neutral complex [SnCl4(H2O)2] in water, singlet octahedral complex by B3LYP-D4/C-PCM with 12 explicit outer waters -> average tin–chlorine bond length 2.439 Å, average Sn–O distance to the coordinated water molecules 2.170 Å, nHB donated to outer-shell waters 4, nHB accepted from outer-shell waters 1
wurtzite Al0.75Sc0.25N with 16.7% Ga on the cation sublattice, (0001) thin film, in-plane biaxial strain -1%, one Al28Sc12Ga8N48 quasirandom supercell, homogeneous ferroelectric switching along the path through the planar h-BN-like configuration by PBEsol (remark: the same calculation in r2SCAN+rVV10 missed its lab check; real films switch at far lower fields) -> intrinsic coercive field for forward switching, from the steepest slope of the energy path 29.8 MV/cm, Ec,int from the path's maximum slope, backward direction 29.7 MV/cm
bare platinum(111), reaction Mo(C6H6)2 → C12H11Mo* + H* (by C-H scission), A = 1.07 nm², P = 10 Pa by transition-state theory on rev-vdW-DF2//r2SCAN+rVV10 (remark: this method missed its lab check on sticking probabilities; assumes that the H is carried off; crowded by its periodic images; its electronic state is in doubt; the adsorbed molecule has a nearly broken bond) -> log10(net TOF / s⁻¹) at 150 °C, without competing reactions -0.7, log10(net TOF / s⁻¹) at 250 °C, without competing reactions 2.1, log10(net TOF / s⁻¹) at 350 °C, without competing reactions 3.7, log10(net TOF / s⁻¹) at 450 °C, without competing reactions 4.1
(2×1)-reconstructed Si(100) surface with one Si–OH and one Si–H per dimer, all Si–OH on the same side of the row, surface Si atom (bonded to H and 2 Si, and to Cl of the adsorbate; 1.5 Å below the adsorbate-free surface's top heavy atom) beside reacted Cl2 (split into 2 × Cl (on Si)), surface coverage 0.85 nm⁻² by r2SCAN on r2SCAN+rVV10 geometries (remark: other products may be lower) -> net Bader charge of the silicon atom in the ground state 1.20 e, QTAIM charge of Si in the presence of the core hole, including the hole's charge 0.20 e